Calculated properties

At the HSE06 on r²SCAN geometries level, an O atom (neighbours Zn at 1.92 Å (which has 5 O), In at 2.02 Å (5 O), In at 2.06 Å (4 O); 2.77 Å from the defect) at an O vacancy holding two H (charge 0; as two H on metals; the missing O was bonded to 1 In, 1 Ga and 1 Zn; nearest metals Zn at 2.6 Å, In at 2.6 Å, Ga at 2.7 Å, Zn at 2.9 Å and Zn at 3.2 Å) in amorphous InGaZnO4 of low density (5.53 g/cm³) (remark: such values missed their lab check; a learned potential made the glass) shows a quadrupole coupling C_Q of ¹⁷O of 5.55 MHz and a field-gradient asymmetry η of 0.13.